DFT results

Zn<sub>6</sub>S<sub>3</sub>SeTe<sub>2</sub> (Pmm2) by GLLB-SC → calculated electronic band gap 2.10 eV
NbTiO<sub>4</sub> (P-4m2), pressurized to 7.5 GPa by PBE → calculated electronic band gap 0.00 eV